First-principles data

gold dialuminide [Fm$\bar{3}$m], point defect Co$_\text{Al}$ | DFT-r2SCAN (remark: not checked against measurements) | solution energy (against bulk Co and bulk Al) 1.61 eV
nickel disilicide [Fm$\bar{3}$m], point defect Fe$_\text{i}$ | DFT-r2SCAN (remark: not checked against measurements; it pushes an atom of Ni off its site) | solution energy (against bulk Fe) 0.51 eV
Mo$_3$Al [Pm$\bar{3}$n], point defect Nb$_\text{Mo}$, rich limits set by the pure elements or spontaneous vacancies, ignoring other compounds | optB86b-vdW on r2SCAN geometries (remark: not checked against measurements) | solution energy (Mo-rich, Nb from bulk Nb) -0.15 eV | solution energy (Al-rich, Nb from bulk Nb) -0.45 eV
dipalladium silicide [P$\bar{6}$2m], V_Si–B complex, the lowest of the inequivalent Si sites, B next to 9 Pd, including the vacancy's formation, B taken from α-rhombohedral B, removed Si referred to the pure element | r2SCAN+rVV10 on rescaled r2SCAN geometries (remark: not checked against measurements) | solution energy (without zero-point energy) 1.77 eV
titanium disilicide [Cmcm], point defect Pt$_\text{Si}$, the lowest of the inequivalent sites, rich limits set by the pure elements or spontaneous vacancies, ignoring other compounds | RPBE on r2SCAN geometries (remark: not checked against measurements) | solution energy (Ti-rich, Pt from bulk Pt) -1.67 eV | solution energy (Si-rich, Pt from bulk Pt) -0.98 eV
hafnium(IV) carbide [Fm$\bar{3}$m], V_Hf–Cl complex, Cl next to 5 Hf and 5 C, host C displaced off the lattice sites, including the vacancy's formation, Cl taken from Cl2 gas, removed Hf referred to the pure element | PBEsol on rescaled r2SCAN geometries (remark: not checked against measurements) | solution energy (without zero-point energy) 6.94 eV | solution energy (with zero-point energy from r2SCAN) 6.98 eV
extra silver atom in amorphous hydrogenated silicon carbide (a-SiC:H) with H content of 42%, charge +1, Fermi level at mid-gap, mean over cells' lowest sites | DD-PBE0 on r2SCAN geometries (remark: not checked against measurements; the glass is a bond-switching model) | solution energy (against a free Ag atom) -0.01 eV
single interstitial Be atom in a-WSi$_2$, relaxed from the largest voids, mean over sites | DFT-r2SCAN (remark: not checked against measurements; a learned potential made the glass; the glass settled further at some sites) | solution energy (against bulk Be) -0.02 eV
vanadium aluminium carbide [P6$_3$/mmc], point defect Zn$_\text{C}$ | RPBE on r2SCAN geometries (remark: not checked against measurements) | solution energy (against bulk Zn and diamond) 5.72 eV
Ti$_2$AlN [P6$_3$/mmc], V_N–O complex, O next to 6 Ti, including the vacancy's formation, O taken from O2 gas, removed N referred to the pure element | r2SCAN+rVV10 on rescaled r2SCAN geometries (remark: not checked against measurements) | solution energy (without zero-point energy) -1.24 eV | solution energy (with zero-point energy from r2SCAN) -1.20 eV
an extra Ag atom in amorphous SiO2 with one OH group to six Si, charge +1, Fermi level at mid-gap, mean over cells' lowest sites | PBEsol on r2SCAN geometries (remark: not checked against measurements; the glass is a bond-switching model) | solution energy (against bulk Ag) 1.65 eV | solution energy (against a free Ag atom) -1.44 eV
zirconium(IV) carbide [Fm$\bar{3}$m], V_C–B complex, B next to 6 Zr, including the vacancy's formation, B taken from α-rhombohedral B, removed C referred to the pure element | RPBE on rescaled r2SCAN geometries (remark: not checked against measurements) | solution energy (without zero-point energy) 1.07 eV
Ta$_2$AlC [P6$_3$/mmc], point defect Sn$_\text{C}$ | optB86b-vdW on r2SCAN geometries (remark: not checked against measurements) | solution energy (against bulk Sn and diamond) 9.00 eV
single interstitial In atom in a-Ru$_{70}$Ta$_{30}$, relaxed from the largest voids, mean over sites | DFT-r2SCAN (remark: not checked against measurements; a learned potential made the glass) | solution energy (against bulk In) 0.52 eV
rhodium monosilicide [Pnma], point defect Fe$_\text{i}$ | PBEsol on r2SCAN geometries (remark: not checked against measurements) | solution energy (against bulk Fe) 2.18 eV
RuSi [Pm-3m], K on Ru's site | PBEsol on r2SCAN geometries (remark: not checked against measurements; may not be converged with the cell's size) | solution energy (against bulk K and bulk Ru) 7.53 eV
trimolybdenum silicide [Pm$\bar{3}$n], point defect Ag$_\text{i}$ | optB86b-vdW on r2SCAN geometries (remark: not checked against measurements; it pushes an atom of Si off its site) | solution energy (against bulk Ag) 7.69 eV
ditantalum carbide [P$\bar{3}$m1], point defect In$_\text{Ta}$ | RPBE on r2SCAN geometries (remark: not checked against measurements) | solution energy (against bulk In and bulk Ta) 3.42 eV
V atom dissolved interstitially in amorphous NbN, relaxed from the largest voids, mean over sites | DFT-r2SCAN (remark: not checked against measurements; a learned potential made the glass; the glass settled further at some sites) | solution energy (against bulk V) -0.54 eV
Ni2Al3 [P-3m1], Au on Al's site, the lowest of the inequivalent sites | PBEsol on r2SCAN geometries (remark: not checked against measurements) | solution energy (against bulk Au and bulk Al) 0.97 eV
amorphous GeSe2, one H2 molecule, at one cell's lowest site, centred 3.15 Å from the nearest atom of the undisturbed glass, closest contact H to Se 3.05 Å | rev-vdW-DF2 on r2SCAN+rVV10 geometries (remark: not checked against measurements; a learned potential made the glass) | solution energy (from the free gas, negative if bound) -0.12 eV
RuTi [Pm$\bar{3}$m], point defect Ag$_\text{Ti}$ | optB86b-vdW on r2SCAN geometries (remark: not checked against measurements; may not be converged with the cell's size) | solution energy (against bulk Ag and bulk Ti) 2.42 eV
single interstitial Mg atom in a-Ru$_{70}$Ta$_{30}$, relaxed from the largest voids, mean over sites | RPBE on r2SCAN geometries (remark: not checked against measurements; a learned potential made the glass) | solution energy (against bulk Mg) 0.63 eV
zirconium(III) nitride [Fm$\bar{3}$m], V_N–B complex, B next to 6 Zr, including the vacancy's formation, B taken from α-rhombohedral B, removed N referred to the pure element | r2SCAN+rVV10 on rescaled r2SCAN geometries (remark: not checked against measurements) | solution energy (without zero-point energy) 2.38 eV
an extra Be atom in porous organosilicate glass (SiCOH) with two methyl groups to three Si, charge +2, Fermi level at mid-gap, mean over cells' lowest sites | PBEsol on r2SCAN geometries (remark: not checked against measurements; the glass is a bond-switching model) | solution energy (against bulk Be) 1.81 eV | solution energy (against a free Be atom) -2.17 eV
wolfram [Pm$\bar{3}$n], point defect Ti$_\text{W}$, the lowest of the inequivalent sites | optB86b-vdW on r2SCAN geometries (remark: not checked against measurements) | solution energy (against bulk Ti) -0.46 eV
OsAl [Pm$\bar{3}$m], point defect Re$_\text{Os}$, rich limits set by the pure elements or spontaneous vacancies, ignoring other compounds | DFT-r2SCAN (remark: not checked against measurements) | solution energy (Os-rich, Re from bulk Re) 0.78 eV | solution energy (Al-rich, Re from bulk Re) -0.11 eV
NbSi2 [P6222], Sn on Si's site, rich limits set by the pure elements or spontaneous vacancies, ignoring other compounds | DFT-r2SCAN (remark: not checked against measurements) | solution energy (Nb-rich, Sn from bulk Sn) 0.65 eV | solution energy (Si-rich, Sn from bulk Sn) 1.45 eV
Ta5N6 [P63/mcm], O trapped at a vacancy of Ta, the lowest of the inequivalent Ta sites, O next to 2 Ta and 4 N, including the vacancy's formation, O taken from O2 gas, removed Ta referred to the pure element | PBEsol on rescaled r2SCAN geometries (remark: not checked against measurements; the real crystal is probably full of vacancies, unlike this ideal one; a site further from the vacancy may bind it more) | solution energy (without zero-point energy) 1.83 eV | solution energy (with zero-point energy from r2SCAN) 1.89 eV
Si-rich a-SiN:H with 13 at.% H (Si$_{52}$N$_{56}$H$_{16}$ model), one NH3 molecule, at one cell's lowest site, centred 1.14 Å from the nearest atom of the undisturbed glass, closest contact H to N 1.72 Å | PBE0-D3(BJ) on r2SCAN+rVV10 geometries (remark: not checked against measurements; the glass is a bond-switching model; bonds of the glass change; for the intact gas, which may also react with the glass) | solution energy (from the free gas, negative if bound) 1.77 eV
SnO$_2$ (amorphous), one H2O molecule, at one cell's lowest site, centred 1.99 Å from the nearest atom of the undisturbed glass, closest contact H to O 1.45 Å | r2SCAN on r2SCAN+rVV10 geometries (remark: not checked against measurements; a learned potential made the glass; for the intact gas, which may also react with the glass) | solution energy (from the free gas, negative if bound) 0.25 eV
extra Co atom in borophosphosilicate glass with 3 B and 2 P per 14 Si, charge 0, mean over cells' lowest sites | DFT-r2SCAN (remark: not checked against measurements; the glass is a bond-switching model) | solution energy (against bulk Co) 2.18 eV | solution energy (against a free Co atom) -2.45 eV